When a (0 1 0)-oriented surface of monoclinic zinc germanium nitride (ZnGeN₂) (P2₁/c) (6.4 Å slab) is calculated with GGA-PBEsol, the ⟨d_NN⟩ is 1.840 Å, the separation of the film's two opposite outermost atomic planes is 4.889 Å and the shortest nearest-neighbor distance is 1.745 Å. We ran GGA-PBEsol on a (1 0 0)-oriented surface of orthorhombic InGaAlSb₃ (indium gallium aluminum antimonide) (Imm2) (8.9 Å slab) and found that its ⟨d_NN⟩ is 2.681 Å, its separation of the film's two opposite outermost atomic planes is 7.327 Å and its shortest nearest-neighbor distance is 2.627 Å. When the (100) surface of theta-Al2Cu (I4/mcm) (6.1 Å film) is calculated with GGA-PBE, the ⟨d_NN⟩ is 2.523 Å, the separation of the film's two opposite outermost atomic planes is 4.697 Å and the shortest nearest-neighbor distance is 2.443 Å. When the (010) surface of TaNbAsP (Pc) (9.6 Å film) is calculated with GGA-PBE, the ⟨d_NN⟩ is 2.515 Å, the separation of the film's two opposite outermost atomic planes is 8.918 Å and the shortest nearest-neighbor distance is 2.388 Å. When the monoclinic Al₄As₃F₃ (0 1 0) surface (Cm) (4.0 Å slab) is calculated with GGA-PBE, the ⟨d_NN⟩ is 2.038 Å, the separation of the film's two opposite outermost atomic planes is 3.020 Å and the shortest nearest-neighbor distance is 1.693 Å. When the tetragonal YFeAsS (1 0 0) surface (P4/nmm) (6.7 Å slab) is calculated with GGA-PBE, the ⟨d_NN⟩ is 2.467 Å, the separation of the film's two opposite outermost atomic planes is 5.361 Å and the shortest nearest-neighbor distance is 2.275 Å. We ran GGA-PBE on the (110) surface of HfZrCN (P4/mmm) (6.9 Å film) and found that its ⟨d_NN⟩ is 2.252 Å, its separation of the film's two opposite outermost atomic planes is 4.789 Å and its shortest nearest-neighbor distance is 2.181 Å. When a (101̄0)-oriented surface of trigonal ZrTa₂C₃ (zirconium tantalum carbide) (P3̄m1) (11.1 Å slab) is calculated with GGA-PBE, the ⟨d_NN⟩ is 2.124 Å, the separation of the film's two opposite outermost atomic planes is 9.867 Å and the shortest nearest-neighbor distance is 1.997 Å. When a 2D form of rhombohedral ZnGe₂SiTe₂ (R3m) (thickness of 2 layers) is calculated with PBE+D3(BJ), the ⟨d_NN⟩ is 2.501 Å, the height difference Δz between the highest and lowest atoms is 18.92 Å and the average layer-to-layer distance is 10.96 Å. When a (0 0 1)-oriented surface of orthorhombic TaNiB₂ (tantalum nickel boride) (Pnma) (8.1 Å slab) is calculated with r²SCAN, the ⟨d_NN⟩ is 1.979 Å, the separation of the film's two opposite outermost atomic planes is 6.755 Å and the shortest nearest-neighbor distance is 1.701 Å. We ran GGA-PBEsol on a (111)-cut slab of Ag₃In intermetallic (approximately 10 Å thick, with Au on the outermost In sites) and found that its ⟨d_NN⟩ is 2.860 Å, its height difference Δz between the highest and lowest atoms is 7.062 Å and its distance from a substituted site to the nearest host atom in the film is 2.848 Å. When a 2D form of α-platinum dioxide (P6₃mc) (thickness of 2 layers) is calculated with PBE+D3(BJ), the ⟨d_NN⟩ is 2.046 Å, the height difference Δz between the highest and lowest atoms is 6.183 Å and the average layer-to-layer distance is 4.286 Å. When a (1 1 0)-oriented surface of orthorhombic WMoSi₄ (tungsten molybdenum silicide) (Imma) (5.9 Å slab) is calculated with GGA-PBEsol, the ⟨d_NN⟩ is 2.425 Å, the separation of the film's two opposite outermost atomic planes is 5.346 Å and the shortest nearest-neighbor distance is 2.335 Å. When a sheet of Janus SnSSe (P3m1) (3 layers) is calculated with PBE+D3(BJ), the ⟨d_NN⟩ is 2.642 Å, the height difference Δz between the highest and lowest atoms is 14.96 Å and the average layer-to-layer distance is 5.942 Å. We ran GGA-PBEsol on the trigonal In₆PN₅ (101̄0) surface (P31m) (5.5 Å slab) and found that its ⟨d_NN⟩ is 2.119 Å, its separation of the film's two opposite outermost atomic planes is 3.798 Å and its shortest nearest-neighbor distance is 2.052 Å. When the trirutile iron(II) tantalate (1 0 0) surface (7.2 Å slab) is calculated with GGA-PBEsol, the ⟨d_NN⟩ is 1.911 Å, the separation of the film's two opposite outermost atomic planes is 6.892 Å and the shortest nearest-neighbor distance is 1.851 Å. We ran GGA-PBEsol on the C40 vanadium disilicide (0001) surface (4.2 Å slab) and found that its ⟨d_NN⟩ is 2.428 Å, its separation of the film's two opposite outermost atomic planes is 2.310 Å and its shortest nearest-neighbor distance is 2.428 Å. When the (10-10) surface of AuCuSn2 (P-3m1) (14.7 Å film) is calculated with GGA-PBEsol, the ⟨d_NN⟩ is 2.640 Å, the separation of the film's two opposite outermost atomic planes is 13.08 Å and the shortest nearest-neighbor distance is 2.594 Å. We ran r2SCAN+D3(BJ) on a sheet of W3S3TeSe2 (Cm) (2 layers) and found that its ⟨d_NN⟩ is 2.474 Å, its height difference Δz between the highest and lowest atoms is 10.03 Å and its average layer-to-layer distance is 6.580 Å. We ran GGA-PBEsol on the rock-salt cadmium sulfide (0 0 1) surface (Fm3̄m) (8.1 Å slab) and found that its ⟨d_NN⟩ is 2.651 Å, its separation of the film's two opposite outermost atomic planes is 5.464 Å and its shortest nearest-neighbor distance is 2.605 Å. We ran GGA-PBEsol on the monoclinic tungsten diphosphide (1 0 0) surface (14.8 Å slab) and found that its ⟨d_NN⟩ is 2.397 Å, its separation of the film's two opposite outermost atomic planes is 13.09 Å and its shortest nearest-neighbor distance is 2.200 Å. We ran GGA-PBEsol on the (001) surface of bcc Fe (Im-3m) (12.5 Å film) and found that its ⟨d_NN⟩ is 2.403 Å, its separation of the film's two opposite outermost atomic planes is 11.13 Å and its shortest nearest-neighbor distance is 2.397 Å. We ran PBE+D3(BJ) on a 2D form of monoclinic YCI (C2/m) (thickness of 2 layers) and found that its ⟨d_NN⟩ is 2.245 Å, its height difference Δz between the highest and lowest atoms is 17.35 Å and its average layer-to-layer distance is 10.39 Å. We ran r2SCAN+D3(BJ) on a 2D form of orthorhombic gold(I) sulfate (Au₂SO₄) (Fddd) (thickness of 4 layers) and found that its ⟨d_NN⟩ is 1.651 Å, its height difference Δz between the highest and lowest atoms is 13.83 Å and its average layer-to-layer distance is 4.016 Å. We ran GGA-PBEsol on the (11-20) surface of rhombohedral LaGaO3 (R-3c) (11.1 Å film) and found that its ⟨d_NN⟩ is 2.026 Å, its separation of the film's two opposite outermost atomic planes is 10.22 Å and its shortest nearest-neighbor distance is 1.886 Å. We ran GGA-PBE on the (10-10) surface of VN (P63/mmc) (9.5 Å film) and found that its ⟨d_NN⟩ is 2.021 Å, its separation of the film's two opposite outermost atomic planes is 8.385 Å and its shortest nearest-neighbor distance is 1.973 Å. We ran GGA-PBE on the (10-10) surface of Lu (P63/mmc) (15.2 Å film) and found that its ⟨d_NN⟩ is 3.363 Å, its separation of the film's two opposite outermost atomic planes is 12.99 Å and its shortest nearest-neighbor distance is 3.308 Å. We ran PBE+D3(BJ) on a sheet of CuAl2S4 (R3m) (2 layers) and found that its ⟨d_NN⟩ is 2.258 Å, its height difference Δz between the highest and lowest atoms is 20.97 Å and its average layer-to-layer distance is 11.87 Å. We ran PBE+D3(BJ) on a 2D form of trigonal VPBr (P3m1) (number of layers: 1) and found that its ⟨d_NN⟩ is 2.433 Å, its height difference Δz between the highest and lowest atoms is 2.978 Å and its unit cell dimension a is 3.438 Å. When a 2D form of MoTaSe₃S is calculated with r²SCAN, the ⟨d_NN⟩ is 2.488 Å, the height difference Δz between the highest and lowest atoms is 3.355 Å, the unit cell dimension a is 3.375 Å, the lattice parameter b is 5.848 Å, the mean separation ⟨d⟩ between selenium and its 3 closest neighbors is 2.570 Å and the mean separation ⟨d⟩ between sulfur and its 3 closest neighbors is 2.429 Å. We ran PBE+D3(BJ) on a 2D form of CdI2-type tin diselenide (thickness of 5 layers) and found that its ⟨d_NN⟩ is 2.731 Å, its height difference Δz between the highest and lowest atoms is 27.25 Å and its average layer-to-layer distance is 6.015 Å. We ran PBE+D3(BJ) on a 2D form of monoclinic Hf₂ZrS₆ (hafnium zirconium sulfide) (C2/m) (thickness of 2 layers) and found that its ⟨d_NN⟩ is 2.544 Å, its height difference Δz between the highest and lowest atoms is 8.692 Å and its average layer-to-layer distance is 5.774 Å.